Calculated properties

Within MACE-MPA-0 (machine-learned potential), Rb₄SnO₄ (No. 2) (+1% [100] uniaxial strain) is found to have an elastic strain energy of 0.153 meV atom⁻¹ and a uniaxial stress (tension positive) of 0.176 GPa. Within MACE-MPA-0 (machine-learned potential), ZnGeN2 (P3m1) is found to have a wavenumber of the lowest-lying optical phonon at the Brillouin zone centre (negative if imaginary) of 127.5 cm^-1.